## LaTaOF6 (P21)
r2SCAN meta-GGA results
D_calc: 5.02 g/cm³
E_hull (compound itself excluded from the hull): 47 meV/atom
cohesive energy: 6.08 eV per atom

## BiAsTe3 (C2/m, No. 12)
r²SCAN+rVV10 results
formation energy from the elements: -0.11 eV per atom

## BaBe12B (Fm-3c, No. 226)
r2SCAN meta-GGA results
net magnetization: 0.00 μB/atom

## MgGe2S2 (P-3m1)
r2SCAN meta-GGA results
D_calc: 3.61 g/cm³
E_hull (compound itself excluded from the hull): 22 meV/atom
cohesive energy: 3.87 eV per atom

## FeNi3Pd2 (C2/m, No. 12)
r2SCAN meta-GGA results
site magnetic moment (max.): 3.31 Bohr magnetons
magnetisation μ_0M: 0.94 T
abs(P(E_F)): 66 %
energetic preference for ferromagnetism over the lowest-lying alternative ordering: 29 meV per magnetic atom

## KCu3Cr6O12 (P-62m, No. 189)
r2SCAN meta-GGA results
cell volume per atom: 12.3 Å³ per atom

## Th4Al3 (I-43d, No. 220)
r²SCAN+rVV10 results
bulk elastic modulus: 68 GPa

## MnFe3GeTe2 (P63/mmc, No. 194)
r2SCAN meta-GGA results
calculated electronic band gap: 0.00 eV

## HfZrNi6 (P63/mmc, No. 194)
r2SCAN meta-GGA results
modulus of elasticity in shear: 93 GPa
elastic modulus: 242 GPa

## Cs4RbBiNbO3 (Pnnm, No. 58)
r²SCAN+rVV10 results
net magnetization: 0.00 μB/atom

## Ti4C2Bi3 (Immm)
r²SCAN+rVV10 results
cell volume per atom: 19.9 Å³ per atom

## cubic BaZrO3 (Pm-3m, No. 221)
HSE06 hybrid DFT results
calculated min. direct gap: 4.97 eV
measured: smallest direct gap 5.3 eV (cubic perovskite, Γ-Γ)